DFT results

With PBEsol, we obtain for molybdenum at the Σ7 twist grain boundary on the (0001) plane of hcp ruthenium (0.75 solute atoms per nm²) (remark: the same calculation in r2SCAN missed its lab check) a ΔE_seg of the lowest-energy segregation site vs. the most stable bulk Ru site (negative = favourable) of -0.14 eV.